First-principles data

crystal; space group; functional; formation energy [eV per atom]
Cs3CdCl5; I4/mcm, no. 140; r2SCAN+rVV10; -2.05
Cr3Si-type Mo3Be; -; r²SCAN; 0.00
IrGa2; Fm-3m; r²SCAN; -0.43
L12 Pt3Zn; Pm-3m; r²SCAN; -0.36